DFT results

* Ca₃SnTe₄ in P4/mmm, #123, (210)-oriented surface: r2SCAN+rVV10 surface energy γ 0.6 J m-2
* GdZn2 in Imma, (010) surface: r²SCAN surface energy γ 1.2 J m-2
* Y2SiSe in I41/amd: r²SCAN bulk elastic modulus 73 GPa
* Mg8Hg3MoS12 in P1: r²SCAN magnetic moment per atom 0.0 μB/atom
* GST124 (GeSb₂Te₄) in R3m, #160: vdW-DF-cx cell volume per atom 30 A^3/atom
* rutile niobium dioxide in P4₂/mnm, #136: r²SCAN magnetic moment per atom 0.0 μB/atom
* SrV₄O₉ in P4/n, #85: r2SCAN+U ΔG_OH* -0.43 eV, OER overpotential 1.50 V, free energy change from *OH to *O 0.55 eV, distance of the descriptor ΔG(*O) − ΔG(*OH) from 1.6 eV 1.05 eV
* rock-salt hafnium nitride in Fm3̄m, #225, (100)-oriented surface: the study of adsorption in HSE06+D4 (starting from r2SCAN's structures) O* adsorption energy ΔE_ads (hybrid DFT, HSE06+D4) -1.339 eV
* strontium metaniobate (SrNb₂O₆) in Pbam, #55: r²SCAN crystal density 5.10 g/cm^3, energy above the lowest-energy combination of other phases 22 meV atom⁻¹, E_coh 6.63 eV/atom; vs observed: SrNb2O6 (monoclinic, P21/c): density 5.11 g/cm³ (298 K)
* Pt₃Ag₂ in R3̄m, #166, (0001)-oriented surface: r²SCAN E_ads(H) from r2SCAN -0.53 eV, CO adsorption energy using the regularized-restored SCAN (r²SCAN) functional -1.73 eV, ΔE(H*) − ΔE(CO*) computed with r2SCAN 1.20 eV
* Ruddlesden-Popper barium orthostannate in I4/mmm, #139: HSE theoretical band gap 4.5 eV
* SrZrSe3 in Pnma: r²SCAN cell volume per atom 26 A^3/atom
* DySbTe₃ in R3m, #160, neutral V(Te): r2SCAN+rVV10 (remark: 4f moments left out) vacancy-induced change in total magnetic moment 0.00 μB
* Au2SnF8 in P-1: the RPA on parting layers (on PBEsol's orbitals, with r2SCAN+rVV10's spacing and relaxation) RPA exfoliation energy 14.0 meV/Å^2
* SrPt₆B₄ in P3̄m1, #164, (202̄1)-oriented surface: r²SCAN surface energy γ 1.3 J m-2
* Th2Se5 in Pbcn: r²SCAN crystal density 8.24 g/cm^3, energy above the lowest-energy combination of other phases 0 meV atom⁻¹, E_coh 5.28 eV/atom; vs observed: Th2Se5 (tetragonal, P42/nmc): density 8.34 g/cm³ (calculated from X-ray cell)